Simulation summary

We ran PBEsol on rock-salt YSb [Fm-3m] and found that its Poisson's ratio ν_H in the Hill approximation is 0.264, its isotropic aggregate V_P is 4.325 km s⁻¹, its shear sound speed (polycrystalline) is 2.450 km s⁻¹ and its θ_D^el is 265.1 K.
When ZrPtSi [F-43m] is calculated with PBEsol, the Poisson's ratio ν_H in the Hill approximation is 0.323, the isotropic aggregate V_P is 5.267 km s⁻¹, the shear sound speed (polycrystalline) is 2.694 km s⁻¹ and the θ_D^el is 339.1 K.
We ran PBEsol on pyrite-type MgTe2 [Pa-3] and found that its Poisson's ratio ν_H in the Hill approximation is 0.267, its isotropic aggregate V_P is 3.691 km s⁻¹, its shear sound speed (polycrystalline) is 2.080 km s⁻¹ and its θ_D^el is 225.3 K.
We ran PBEsol on antifluorite Na2O and found that its Poisson's ratio ν_H in the Hill approximation is 0.229, its isotropic aggregate V_P is 6.123 km s⁻¹, its shear sound speed (polycrystalline) is 3.630 km s⁻¹ and its θ_D^el is 495.6 K.